Calculated properties

With r2SCAN, we obtain for tetragonal Hf$_2$Ni$_9$Zn [No. 123] a principal component of the electric field gradient at the hafnium site of 0.56 ×10²¹ V/m², an asymmetry parameter of the electric field gradient at Hf of 0.00, an absolute value of the nuclear quadrupole coupling constant of hafnium of 45.8 MHz, a maximum hafnium nuclear quadrupole resonance (NQR) frequency of 9.82 MHz, a principal component of the electric field gradient at the zinc site of -0.14 ×10²¹ V/m² and an asymmetry parameter of the electric field gradient at Zn of 0.00.